{"compound": "C14H9Cl2NO5", "space_group": "P-1", "method": "r²SCAN+rVV10", "field gradient Vzz (N) [×10²¹ V/m²]": -2.19, "field gradient's asymmetry (N)": 0.25, "quadrupole coupling size (N) [MHz]": 1.08, "highest NQR line (N) [MHz]": 0.881}
{"compound": "LiTaTeO6", "space_group": "R3", "method": "r²SCAN shifted to the HSE06 gap", "onset of direct absorption at 1 per μm [eV]": 4.69, "calculated onset above band gap [eV]": 0.39, "onset of direct absorption at 10 per μm [eV]": 5.23, "direct absorption at 589 nm [per μm]": 0.00, "efficiency of an ideal solar cell 0.5 μm thick by direct absorption [%]": 0.0}